formula & system & functional & calculated lowest direct band-gap energy E$_{dir}$ [eV] & observed \\
\hline
perovskite LaLuO$_{3}$ & uniaxial strain ε = -2% along [100] & DFT-r2SCAN & 4.601 & unstrained LaLuO3 (perovskite, Pnma): optical gap = 5.6 eV \\